First-principles data

formula	case	theory	remark	result
polar orthorhombic (Pca21) Hf0.5Zr0.5O2 with W on 12.5% of the cation sites and compensating vacancies on 6.25% of the cation sites	stress-free, one quasi-random Zr14Hf12W4O64 cell, lowest unconstrained path found for polarization reversal in 32 formula units	HSE06 on r2SCAN+rVV10 geometries	the polar phase is strongly distorted	calculated band gap (at the transition state) 3.76 eV
C49 titanium disilicide	-	r²SCAN	not checked against measurements	ballistic conductance per area (across the (001) plane) 0.375 ×10¹⁵ S/m²; ballistic conductance per area (across the (100) plane) 0.363 ×10¹⁵ S/m²; ballistic conductance per area (across the (010) plane) 0.218 ×10¹⁵ S/m²; ballistic conductance per area (across the (110) plane) 0.356 ×10¹⁵ S/m²; ballistic conductance per area (across the (101) plane) 0.379 ×10¹⁵ S/m²; ballistic conductance per area (across the (011) plane) 0.368 ×10¹⁵ S/m²